Calculated properties

monoclinic HfO2 (P21/c), P on O's site, threefold O site, charge +5, P relaxed off the site, like an interstitial beside a vacancy, no free-carrier scattering, 1e20 defects/cm³, averaged over directions by r2SCAN + T-matrix and Boltzmann transport (remark: this method missed its lab check on dopants that give free carriers; the defect's scattering is probably a little low; the host's anharmonic force constants fit less well than usual) → LTC at 300 K with a 20 nm boundary MFP 4.02 W m-1 K-1, LTC at 300 K with a 100 nm boundary MFP 5.67 W m-1 K-1, LTC at 300 K with a 1000 nm boundary MFP 7.69 W m-1 K-1
β-silicon nitride, Si-site Y ($\mathrm{Y_{Si}}$), q = -1, defect density 1×10²⁰ cm⁻³, without phonon-carrier scattering, orientational average by PBEsol (partly with r2SCAN force constants) + T-matrix and Boltzmann transport (remark: the same calculation in r2SCAN missed its lab check on dopants that give free carriers; the defect's scattering is probably a little low; this method makes the pure crystal's conductivity far too high) → lattice thermal conductivity at 300 K with defect scattering from force-constant changes only 59.2 W m-1 K-1
corundum (aluminum oxide), O-site Cl ($\mathrm{Cl_{O}}$), q = +1, defect density 1×10²⁰ cm⁻³, without phonon-carrier scattering, orientational average by r2SCAN + T-matrix and Boltzmann transport (remark: this method missed its lab check on dopants that give free carriers; the defect's scattering is probably a little low) → LTC at 300 K with a 20 nm boundary MFP 11.5 W m-1 K-1, LTC at 300 K with a 100 nm boundary MFP 19.0 W m-1 K-1, LTC at 300 K with a 1000 nm boundary MFP 28.3 W m-1 K-1
β-gallium(III) oxide (No. 12), O-site H ($\mathrm{H_{O}}$), O site with CN = 3 (two neighbors are tetrahedral Ga), charge state +1, carrier scattering omitted, defect density 1E20/cm3, direction-averaged by PBEsol (partly with r2SCAN force constants) + T-matrix and Boltzmann transport (remark: the same calculation in r2SCAN missed its lab check on dopants that give free carriers; the defect's scattering is probably a little low) → lattice thermal conductivity at 300 K with defect scattering from force-constant changes only 15.2 W m-1 K-1
zinc-blende InAs (F-43m), Be on In's site, charge -1, no free-carrier scattering, 1e20 defects/cm³ by r2SCAN + T-matrix and Boltzmann transport (remark: this method missed its lab check on dopants that give free carriers; the host's gap nearly or wholly closes in this functional) → κ$_L$ (300 K, defect mass perturbation only) 18.7 W m-1 K-1
carbon (No. 227), substitutional Ca impurity ($\mathrm{Ca_{C}}$), defects of charge -2, ignoring scattering from mobile carriers by HSE06 (partly with r2SCAN force constants) + T-matrix and Boltzmann transport (remark: the same calculation in r2SCAN missed its lab check on dopants that give free carriers; from a small supercell, whose images affect the defect strongly) → κ$_{lat}$(300 K) at a defect concentration of 1×10¹⁷ cm⁻³ 2590 W m-1 K-1, lattice component of the thermal conductivity at 300 K with 1 × 10¹⁸ defects per cm³ 2430 W m-1 K-1, lattice thermal conductivity at 300 K for a defect concentration of 1 × 10¹⁹ cm⁻³ 1640 W m-1 K-1, κ$_{latt}$(300 K) at a defect concentration of 1×10²⁰ cm⁻³ 501 W m-1 K-1
4H-silicon carbide, C-site Ge ($\mathrm{Ge_{C}}$), 4H polytype, C(h) site, q = +1, 1 unpaired electron, no phonon-carrier scattering, directionally averaged by r2SCAN + T-matrix and Boltzmann transport (remark: this method missed its lab check on dopants that give free carriers; the defect's scattering is probably a little low; leaves out scattering by the defect's spin or reorientation; rough, as its electronic state depends on the k-points) → κ$_{lat}$(300 K) at a defect concentration of 1×10¹⁷ cm⁻³ 425 W m-1 K-1, lattice component of the thermal conductivity at 300 K with 1 × 10¹⁸ defects per cm³ 399 W m-1 K-1, lattice thermal conductivity at 300 K for a defect concentration of 1 × 10¹⁹ cm⁻³ 299 W m-1 K-1, κ$_{latt}$(300 K) at a defect concentration of 1×10²⁰ cm⁻³ 149 W m-1 K-1
BN (F-43m), As on B's site, neutral by PBEsol (partly with r2SCAN force constants) + T-matrix and Boltzmann transport (remark: the same calculation in r2SCAN missed its lab check; from a small supercell, whose images affect the defect strongly) → κ$_{lat}$(300 K) at a defect concentration of 1×10¹⁷ cm⁻³ 863 W m-1 K-1, lattice component of the thermal conductivity at 300 K with 1 × 10¹⁸ defects per cm³ 818 W m-1 K-1, lattice thermal conductivity at 300 K for a defect concentration of 1 × 10¹⁹ cm⁻³ 614 W m-1 K-1, κ$_{latt}$(300 K) at a defect concentration of 1×10²⁰ cm⁻³ 269 W m-1 K-1, lattice part of the thermal conductivity at 300 K with 1 × 10²¹ defects per cm³ 81.6 W m-1 K-1